Computed values

crystal & symmetry & case & theory & result \\
\hline
LiTi$_2$C & P6$_3$/mmc & - & r²SCAN & net magnetic moment μ 0.00 μB per atom \\
ScInN$_2$ & Pmn2$_1$ & - & r²SCAN & heat of formation -1.00 eV per atom \\
Na$_2$Bi & P6/mmm & - & r²SCAN & mass density 5.17 g/cc; E$_{hull}$ (compound itself excluded from the hull) 61 meV/atom; energy of cohesion 1.89 eV per atom; DOS at the Fermi level 0.23 per eV per atom \\
BaNi4Ge4 & I4/m & - & r²SCAN & theoretical VBM–CBM gap 0.00 eV \\
BiZnO$_2$Cl & P4mm & compare: mixture & PBEsol against the same mixture & PBEsol decomposition energy ΔE$_{decomp}$ (compound minus competing-phase mixture) 35 meV/atom \\
cubic perovskite strontium manganite & - & ion: H, by: interstitial & the learned potential PET-OMat (on structures that it relaxed and DFT didn't) & H interstitial migration energy E$_m$ (machine learning interatomic potential) 0.21 eV; energy barrier for interstitial hydrogen migration in three dimensions from a machine-learned interatomic potential 0.21 eV \\
NiFeF6 & P21/c & - & r2SCAN+U & average volume per atom 11.6 Å³/atom \\
K$_2$Ba$_2$OTe$_2$ & I4/mmm & - & HSE & theoretical VBM–CBM gap 3.29 eV \\